Computed values

We ran r2SCAN on an interstitial zinc atom in Hf3C2N [P-3m1] and found that its binding energy of one added Zn atom is -7.25 eV, its voltage for one added Zn atom is -3.62 V, its volume that one added Zn atom takes up is 16.8 Å³ and its change of the cell's net moment with one Zn atom added is 0.00 μB.